{"formula": "ZrRh2", "sg": "Pnma", "xc": "vdW-DF-cx", "density of states within about 0.4 eV of the Fermi level [states/eV per atom]": 0.702}
{"formula": "TiSn2S4Te2", "sg": "Cm", "xc": "HSE06+D3(BJ)", "density of states within about 0.4 eV of the Fermi level [states/eV per atom]": 0.160}
{"formula": "Lu4NiGa12", "sg": "Im-3m", "case": "Hf substituting for Lu, on 1 of 8 sublattice sites", "xc": "BLYP", "density of states within about 0.4 eV of the Fermi level [states/eV per atom]": 0.289}
{"formula": "AlGe13C2", "sg": "Cm", "case": "close dopant pair", "xc": "HSE06", "density of states within about 0.4 eV of the Fermi level [states/eV per atom]": 0.104}
{"formula": "Ti5Cu2Ni", "sg": "I4/mmm", "xc": "PBEsol", "remark": "doubtful: the average over energy may be far from the value at the Fermi level itself, and can even change the other way", "density of states within about 0.4 eV of the Fermi level [states/eV per atom]": 1.504}
{"formula": "NiCu3", "sg": "R-3m", "case": "Pt substituting for Cu (site 3 of 4), dopant: Pt, 16.7%", "xc": "PBEsol", "density of states within about 0.4 eV of the Fermi level [states/eV per atom]": 0.769}
{"formula": "Zr5Ir3", "sg": "P63/mcm", "case": "Rh substituting for Ir, 1 in 12", "xc": "HSE06", "density of states within about 0.4 eV of the Fermi level [states/eV per atom]": 0.717}
{"formula": "Sc3NbPd12", "sg": "P4/mmm", "case": "neutral Sc-on-Pd antisite (site 1 of 5), 32-atom cell", "xc": "v2-sregTM", "density of states within about 0.4 eV of the Fermi level [states/eV per atom]": 0.390}
{"formula": "Zr2ScIr6Co3", "sg": "C2/m", "xc": "r²SCAN+rVV10", "density of states within about 0.4 eV of the Fermi level [states/eV per atom]": 0.794, "spin polarisation near the Fermi level [%]": -14.24, "largest spin moment on one atom [μB]": 2.048}
{"formula": "Ca5MgGa2", "sg": "Fmmm", "xc": "LDA", "density of states within about 0.4 eV of the Fermi level [states/eV per atom]": 0.932}
{"formula": "Ta3Nb2N5", "sg": "P-6m2", "case": "neutral N interstitial, 40-atom host supercell", "xc": "r2SCAN", "density of states within about 0.4 eV of the Fermi level [states/eV per atom]": 0.110}
{"formula": "Zr5Ti3N8", "sg": "P4/mmm", "case": "Nb substituting for Zr (site 3 of 3), dopant: Nb, 10%", "xc": "r2SCAN", "density of states within about 0.4 eV of the Fermi level [states/eV per atom]": 0.397}